Calculated properties

Ru on Ti's site in rutile TiO2 (P42/mnm) (charge -1, spin 1/2, about D2h symmetry, nucleus: Ti with 6 O at 1.94 to 2.01 Å, 3.57 Å from the atom with the most spin, mean of 4 alike) was studied in r2SCAN on HSE06 geometries (remark: hardly checked against measurements for such a metal; in a test radical the isotropic part was over 25% off the all-electron value), where its isotropic part of the ⁴⁷Ti hyperfine tensor equals 0.53 MHz and its A_dip(⁴⁷Ti) (A∥ = A_iso + 2A_dip) equals 0.20 MHz.